First-principles data

| formula | space group | case | method | remark | result | lab value |
|---|---|---|---|---|---|---|
| orthorhombic BaSrHfTiO6 | Pmmm | -1% axial strain in the [001] direction | AM05+U | - | V/N 13.2 A^3/atom | - |
| orthorhombic lanthanum manganese silicide (LaMnSi2) | Cmcm | -2% (100) biaxial strain | PET-OMat-S (machine-learned potential) | - | strain-induced change in total energy 8.787 meV per atom; half-trace of the in-plane stress tensor (compression negative) -3.981 GPa | - |
| orthorhombic niobium tungsten rhenium selenide (NbW2ReSe8) | Pmm2 | - | LAK | - | theoretical E_g 0.87 eV | - |
| fluorite-type silicon(IV) oxide | Fm-3m | - | r²SCAN | - | ΔE_f -1.71 eV atom⁻¹ | SiO2 (phase not stated): formation enthalpy = -911 kJ/mol (298 K, crystalline) |
| Sn3GeO8 | I-42m | - | PET-OMat-S (machine-learned potential) | - | V/N 11.3 A^3/atom | - |
| cubic chromium ditelluride | Pa-3 | - | MACE-MPA-0 (machine-learned potential) | doubtful: it includes the strain energy of another functional's geometry | ΔE_f -0.17 eV atom⁻¹ | - |
| trigonal Sn3STe2 | P-3m1 | P-3m1 ordering, 17% unlike pairs | r²SCAN | - | N(E) within ~0.4 eV of E_F 0.063 states/eV per atom | - |
| β-trigermanium tetranitride | P63/m | - | PBE+D3(BJ) | - | theoretical smallest direct gap 1.772 eV | - |
| beta′-NbRu | - | - | PBEsol | - | Debye temperature Θ_D from the average sound velocity 328.0 K | - |
| tetragonal perovskite barium metatitanate | - | -0.75% (001) biaxial strain | PBEsol | - | average high-frequency dielectric constant 6.185; directionally averaged long-wavelength refractive index 2.487; linear birefringence (e-ray index minus o-ray index) -0.160 | unstrained BaTiO3 (P4mm): electronic permittivity = 5.8 (square of refractive index), size of the birefringence = 0.097 (single crystal, at 450 nm); unstrained BaTiO3 (perovskite, P4mm): refractive index = 2.4 |
| monoclinic CoNiGeSi | P21 | -1.5% (010) biaxial strain | PBEsol | - | V/N 11.4 A^3/atom | - |
| trigonal InAlNSb | P3m1 | +2% strain along the [0001] axis, no transverse cell relaxation | PET-OMat-S (machine-learned potential) | without LO-TO splitting | maximum zone-center phonon frequency (no LO-TO splitting) 625 cm⁻¹ | - |